Calculated properties

gas-phase dissociative ionization e⁻ + Pt(MeCp)Me2(NH2) → PtMe2(NH2) + MeCp⁺ + 2 e⁻ | B2GP-PLYP-D3(BJ)//ωB97X-D3(BJ) (remark: not checked against measurements; a ground state's spin is unsure) | 0 K thermochemical threshold energy 10.69 eV
polar o-phase (Pca21) Hf$_{0.5}$Zr$_{0.5}$O$_{2}$(001) with RuAl(110) top and bottom contacts shorted together, 8 cation planes thick, ordered alloy, CsCl-type RuAl strained to fit the film, abrupt single-domain model, polarization counted from cubic fluorite, with 1/2 O added and 1/2 H added for each outermost cation at its top interface, polarized away from the top interface | PBEsol with a finer k-mesh on r2SCAN+rVV10 geometries (remark: the same calculation in HSE06 missed its lab check) | electron Schottky barrier height with polarization pointing away from the interface 1.37 eV | Schottky barrier for electrons Φ$_{Bn}$ (P toward the contact) 1.47 eV | hole SBH at the interface on the tail side of the polarization vector 2.67 eV | hole Schottky barrier height with polarization pointing toward the interface 2.58 eV
amorphous In-Ga oxide (In:Ga = 1:5), O atom (bonded to 1 In and 2 Ga; 2.31 Å from the defect) at an O vacancy holding two H (charge 0; as two H on metals; the missing O was bonded to 1 In and 2 Ga; nearest metals Ga at 2.0 Å, In at 2.0 Å, Ga at 2.4 Å, Ga at 3.0 Å and Ga at 3.2 Å) | LAK on r2SCAN geometries (remark: such values missed their lab check; a learned potential made the glass) | C_Q(¹⁷O) 4.80 MHz
gas-phase ion-pair formation e⁻ + Co(MeCp)(C4H6) → Co(C4H6)⁺ + MeCp⁻ + e⁻, ligand: butadiene | r2SCAN-D4//ωB97X-D3(BJ) (remark: not checked against measurements) | 0 K thermochemical threshold energy 9.26 eV
an extra Bi atom in amorphous Ru50Ta50, relaxed from the largest voids, mean over sites | PBEsol on r2SCAN geometries (remark: not checked against measurements; a learned potential made the glass) | solution energy referenced to bulk Bi 2.25 eV
the gas-phase abstraction SiH(N(CH3)2)3 + O → SiH(N(CH2)(CH3))(N(CH3)2)2 + OH | ωB97M-V//ωB97X-D3(BJ) | ΔH of reaction at 298 K -51.2 kJ mol⁻¹ | ΔG of reaction at 100 °C and 1 bar -64.6 kJ mol⁻¹ | ΔG of reaction at 200 °C and 1 bar -68.6 kJ mol⁻¹ | ΔG of reaction at 300 °C and 1 bar -72.7 kJ mol⁻¹ | ΔG of reaction at 400 °C and 1 bar -76.9 kJ mol⁻¹
gaseous SiMe3(hfac)⁻, doublet, anion of: (hexafluoroacetylacetonato)trimethylsilane | ωB97X-D3(BJ) | ZPE 4.805 eV
Cu$_{2}$O [Pn$\bar{3}$m, No. 224], chlorine replacing oxygen complexed with nitrogen replacing oxygen (ClO–NO), charge 0, atom: N with 5 Cu at 1.82 to 1.89 Å, part of the defect | r2SCAN ΔSCF (remark: such values missed their lab check) | N 1s core-level binding energy shift relative to substitutional N on the O site in charge state -1 1.32 eV | initial-state contribution to the N 1s core-level shift relative to substitutional N on the O site in charge state -1 1.25 eV | N 1s XPS shift due to final-state effects (referenced to nitrogen substituting for oxygen in the -1 charge state) 0.07 eV
C [Fd$\bar{3}$m, No. 227], boron substitutional complexed with a sulfur substitutional (BC–SC), most favourable atomic arrangement for each defect charge | DD-r2SCAN | relaxation volume in charge state +1 with the Fermi level at the valence band maximum 8.8 Å³ | relaxation volume ΔV$_{rel}$ of the +1 charge state, Fermi energy at the conduction band edge 9.7 Å³ | rate of change of the formation energy with equibiaxial tensile strain in (001), charge +1, Fermi level at the top of the valence band -460 meV/% | strain sensitivity of the defect formation energy under [110] uniaxial tensile stress, signed minimum over orientations (q = +1, Fermi level at VBM) -233 meV/% | max ∂E$_{form}$/∂ε for [110] uniaxial stress, tension positive, maximum taken over orientations, charge state q = +1, ε$_{F}$ = VBM -222 meV/%
Ir_Al in RuAl(110) (top surface layer, Al/Ru-terminated) | rev-vdW-DF2 (remark: this method missed its lab check on pure metals) | substitution energy E$_{sub}$ (Ir on the Al site, elemental solid reference states) 1.86 eV | impurity segregation energy, E(this site) − E(same site type 4.2 Å deep) -0.20 eV
single Co adatom on a 1-ML pseudomorphic Cu overlayer on Pt(111) | transition-state theory on RPBE with r2SCAN+rVV10's prefactor (remark: not checked against measurements; it's partly embedded in the top layer; the added element's arrangement is assumed; only a scale, as the barrier is under 3 kT) | single-path hopping rate in the most favorable direction at 25 °C 6.6e+11 s⁻¹ | single-path hopping rate in the most favorable direction at 100 °C 9.7e+11 s⁻¹ | single-path hopping rate in the most favorable direction at 250 °C 1.5e+12 s⁻¹ | single-path hopping rate in the most favorable direction at 400 °C 1.9e+12 s⁻¹
oxidation of the Ge-Ge bond in the GeH(GeH$_{3}$)(OH)-GeH$_{3}$ cluster (a model for germanium) by H$_{2}$O$_{2}$ in the presence of NH$_{3}$ in aqueous medium, 3 extra waters included explicitly, relative to the preassociated etchant at 1 M, single-step oxidation path | ωB97M-V/SMD//B3LYP-D4 (remark: this method missed its lab check; the change with temperature is unreliable; ωB97M-V's barriers for Ge and SiGe are far above those from measured etch rates) | largest free energy barrier at 80 °C measured from the reactants or any preceding minimum 124.7 kJ mol⁻¹ | log10 of the per-bond transition state theory rate in s⁻¹ at 80 °C with 1 M preformed etchant complex -5.6
thermal ALD cycle CoH(PF$_{3}$)$_{4}$ → purge → SiH$_{3}$CH$_{3}$ → purge for CoSi$_{2}$ on the Si-terminated (111) surface of CoSi$_{2}$, doses: 10 Pa for 2 s then 100 Pa for 10 s, with 5 s purges | a mean-field microkinetic model on r2SCAN+rVV10//rev-vdW-DF2 (worse than guessing on published processes) (remark: this model missed its lab check; growth from the precursor alone may be false; saturation is unsure, as dense layers rebuild the surface; no growth of CoSi2, with solid C favoured; that may be false, as this functional puts deposition too far uphill) | net Co loading per cycle at T = 200 °C 0.00 atoms/nm² | net Si loading per cycle at T = 200 °C 0.00 atoms/nm² | net Co loading per cycle at T = 300 °C 0.00 atoms/nm² | net Si loading per cycle at T = 300 °C 0.00 atoms/nm² | net Co loading per cycle at T = 400 °C 0.00 atoms/nm² | net Si loading per cycle at T = 400 °C 0.00 atoms/nm²
CdTe [F$\bar{4}$3m, No. 216], under equibiaxial tensile strain in the (100) plane, relaxed along the normal | r²SCAN | stored elastic energy when biaxially strained by 0.8% 0.5 meV atom⁻¹ | stored elastic energy when biaxially strained by 2% 3.3 meV atom⁻¹ | stored elastic energy when biaxially strained by 4% 12.7 meV atom⁻¹ | stored elastic energy when biaxially strained by 6% 27.3 meV atom⁻¹ | stored elastic energy when biaxially strained by 8% 46.3 meV atom⁻¹ | stored elastic energy when biaxially strained by 10% 69.1 meV atom⁻¹
Y at the Σ11 (332)[1-10] symmetric tilt grain boundary in bcc Mo, one solute atom per 0.93 nm² | r²SCAN (remark: only its sign was checked against measurements) | Rice-Wang ΔW$_{sep}$ per solute, no solute migration to a better surface site after cleavage (< 0 embrittling) -1.07 eV | change in work of separation per area, solute retained at the site exposed by cleavage -0.18 J m-2
amorphous In-Zn-O with In:Zn = 1:3, O atom (bonded to 2 In and 1 Zn; 3.48 Å from the defect) at an O vacancy holding one H (charge +1; as H on metal; the missing O was bonded to 3 In and 1 Zn; nearest metals In at 2.0 Å, In at 2.3 Å, Zn at 2.6 Å, In at 2.7 Å and In at 3.6 Å) | LAK on r2SCAN geometries (remark: such values missed their lab check; a learned potential made the glass) | C_Q(¹⁷O) 4.25 MHz
alpha-Al$_{2}$O$_{3}$, carbon replacing oxygen (CO), net magnetization 0 μB (q = +6), 1 μB (q = +5), metastable geometry for q = +5 | DD-r2SCAN (remark: it has rearranged away from the named sites; one charge is never the lowest (negative U); the same atoms are lower as another defect; an unsure charge correction; such values missed their lab check) | vertical photoluminescence energy for electron capture at charge +6 4.40 eV | vertical excitation energy from the defect level to the CBM, initial charge state +5 8.32 eV | E$_{em}$ for hole capture at q = +5 (vertical, if radiative) 1.83 eV | vertical optical ionization energy, hole to the valence band, initial charge state +6 5.75 eV
α-cristobalite SiO$_{2}$ (101) with silanol number α$_{OH}$ = 4.9 nm⁻² (single silanols), O atom (in a molecule with no bond to the surface; bonded to P; accepting 2 H bonds from O) of intact adsorbed PO(OMe)3, 0.61 nm⁻² coverage | r2SCAN on r2SCAN+rVV10 geometries | ground-state Bader charge of O -1.49 e | QTAIM charge of O in the presence of the core hole, including the hole's charge -0.83 e | extra electrons in the adsorbate's Bader volumes with the core hole relative to the ground state (overestimate of charge transfer) 0.10
freestanding Hf$_{0.5}$Zr$_{0.5}$O$_{2}$ membrane with (011) faces and 8 cation layers, derived from the monoclinic P21/c polymorph, 1 HCl adsorbed on each side of the slab per 38 Å² cell, alternating Hf and Zr cation planes | LDA on r2SCAN+rVV10 geometries (remark: not checked against measurements) | surface energy (mean of both faces, relative to the crystal and free HCl at 0 K) 0.56 J m-2 | ΔE vs. bulk m-phase (P21/c) and free HCl at 0 K 165.2 meV per cation | average adsorption energy E$_{ads}$ per HCl molecule, referenced to the clean slab (negative if favourable) -2.801 eV
ZnInGaO$_{4}$ [R3m, No. 160], lead replacing gallium (PbGa), ordered cell, q = +1, no phonon-electron scattering, isotropic average | HSE06 (partly with r2SCAN force constants) + T-matrix and Boltzmann transport (remark: the same calculation in r2SCAN missed its lab check on dopants that give free carriers; the defect's scattering is probably a little low; the real, disordered material conducts heat much less well) | 300 K lattice thermal conductivity at a defect density of 1E17 cm-3 24.6 W/(m·K) | phonon thermal conductivity at 300 K and a defect density of 1 × 10¹⁸ cm⁻³ 24.5 W/(m·K) | lattice thermal conductivity at 300 K for a defect concentration of 1 × 10¹⁹ cm⁻³ 23.5 W/(m·K) | phonon thermal conductivity at 300 K and a defect density of 1 × 10²⁰ cm⁻³ 18.8 W/(m·K) | phonon heat conductivity for 1 × 10²¹ defects per cubic centimeter at 300 K 10.4 W/(m·K)
beta-Si$_{3}$N$_{4}$, yttrium replacing silicon (YSi) | r2SCAN with HSE06 band edges (remark: the carriers may be the host's own; a charge may not be stable; an unsure finite-size correction; less sure for a partly filled d or f shell; the host's gap may be too narrow; this method missed its lab check) | trap level E$_{t}$ − E$_{v}$ (-/3-) 5.70 eV | trap depth E$_{c}$ − E$_{t}$ (-/3-) 0.06 eV
pristine (111) facet of Ni, ordered monolayer of the amine C12H27N (R-NH2 → RNH2*, R = dodecyl), molecules packed at 5.5 per nm², 2 to a cell | r2SCAN+rVV10 on rev-vdW-DF2 geometries (remark: not checked against measurements) | energy change per molecule on reaction of the gas with the uncoated surface (negative if energy is released) -1.79 eV | work function of the unfunctionalized surface 5.02 eV
dissociation of adsorbed SiH$_{3}$Cl into SiH$_{2}$Cl* and H* on the Ni/Si-terminated (111) surface of NiSi at an EtCp precoverage of 1.9 nm⁻², slab cell with a surface area of 1.54 nm² | r2SCAN+rVV10//rev-vdW-DF2 (remark: the same calculation in rev-vdW-DF2 missed its lab check on clean surfaces' barriers; no saddle, as the path falls straight to the products) | proposed-path E$_{max}$ relative to infinitely separated product adsorbates 1.34 eV | barrier along the proposed path, relative to the gas-phase reactant -0.51 eV
hexagonal La$_{2}$O$_{3}$ [P$\bar{3}$m1, No. 164], manganese replacing lanthanum (MnLa), charge -1, spin 5/2, about C3v symmetry, nucleus: O with 5 La at 2.43 to 2.81 Å, 3.4 Å from the atom with the most spin, mean of 3 alike | DD-PBE0 on HSE06 geometries | ¹⁷O isotropic hyperfine coupling constant -0.85 MHz | anisotropic ¹⁷O hyperfine coupling constant b (A∥ = a + 2b) -0.49 MHz | C$_{Q}$(¹⁷O) 1.18 MHz | atomic spin population (Voronoi partitioning) 0.011 electrons
zinc-blende ZnS [F-43m], vacancy of Zn next to interstitial H, charge -1, C3v symmetry, local vibrational mode: the highest of 3, mainly a stretch of S-H | RPBE at r2SCAN's lattice | harmonic mode frequency ω (64-site supercell, Brillouin zone sampled at one point) 2441 cm^-1
Pca2₁ Hf$_{0.5}$Zr$_{0.5}$O$_{2}$ with Sr on 3.12% and Ta on 6.25% of the cation sites, stress-free, Zr$_{15}$Hf$_{14}$Ta$_{2}$SrO$_{64}$ SQS supercell, one configuration | GGA-PBEsol (remark: not checked against measurements) | mean electronic dielectric constant 5.36
GaAl7N8 [Cm], Re on Ga's site, an ordered alloy | r2SCAN with HSE06 band edges | lowest stable charge state -2 e
aqueous oxidation of the Ge-Ge bond of GeH3-GeH3 (a cluster model of germanium) by H2O2, 3 extra explicit waters, c(etchant) = 1 mol/L, oxidation in one step | ωB97M-V/SMD//B3LYP-D4 (remark: this method missed its lab check) | ΔG‡ relative to separated reactants for 2 Ge-O bonds forming, Ge-Ge bond breaking and O-O bond breaking, 25 °C 171.6 kJ mol⁻¹
m-HfO$_{2}$, indium replacing hafnium complexed with nitrogen replacing oxygen (InHf–NO), charge -1, spin 1/2, on the O site with 3 Hf at a mean 2.08 Å, about C1 symmetry, nucleus: In with 1 N at 2.11 Å and 5 O at 2.11 to 2.26 Å, part of the defect, 2.11 Å from the atom with the most spin | r2SCAN on HSE06 geometries (remark: this charge is never the stable one; the isotropic part lacks core polarization) | isotropic part of the ¹¹⁵In hyperfine interaction -230 MHz | b(¹¹⁵In) (A∥ = a + 2b) 4.17 MHz
gaseous TiCl3(OiPr), name: trichloro(isopropoxo)titanium | binary-encounter-Bethe (BEB) theory on Hartree-Fock orbitals with an ωB97M-V threshold (remark: not checked against measurements) | total cross section for ionization by electron impact at 12 eV 0.194 Å² | total cross section for ionization by electron impact at 15 eV 1.72 Å²
one B atom on free-standing monolayer 1H-MoS2 with two S vacancies, one in each face and as close as they can be | rev-vdW-DF2 on r2SCAN+rVV10 geometries (remark: barely checked against measurements) | atomic binding energy at the strongest binding site (free-atom reference, exothermic positive) 5.38 eV | ΔE vs a pristine-sheet adatom (deepest site) -2.70 eV
Ru [P6$_{3}$/mmc, No. 194], (0001) cleavage through a layer of substitutional Pb on Ru sites, Pb coverage 3.95 atoms nm⁻² or 1 per 4 primitive 1×1 cells, no net cell charge, cleavage through a 2.13 Å interlayer gap | RPBE on rescaled r2SCAN geometries (remark: not checked against measurements; may be of another magnetic state) | energy per unit cross-sectional area to cleave into two relaxed surfaces 2.74 J m-2